Simulation summary

Crystal  Case  Theory  Remark  Result
F at the Σ11 (113)[1-10] symmetric tilt grain boundary in fcc Rh  substituting on the most open Rh site, one solute atom per 0.84 nm²  DFT-r2SCAN  this method missed its lab check  solute binding energy relative to a substitutional site in bulk Rh, negative if bound -0.52 eV
W at the Rh(111)/α-quartz SiO2(0001) coincidence interface with O-terminated SiO2  solute on the most open Rh site, one per 0.81 nm², 13:4 cell match, 13.9° rotation, SiO2 strain -1.5% and -1.5%  DFT-r2SCAN  not checked against measurements; an idealized interface, with no sites tried inside the SiO2  solute binding energy relative to a substitutional site in bulk Rh, negative if bound 0.09 eV
F at the coincidence interface of Rh(111) with β-Si3N4(0001)  one solute atom per 1.56 nm², matched at 25:3 surface cells, rotated by 30°, Si3N4 strained by 2% and 2%  DFT-PBEsol  not checked against measurements; an idealized interface, with no sites tried inside the Si3N4  segregation energy at the preferred site with respect to the substitutional position in bulk Rh (negative = exothermic) -3.15 eV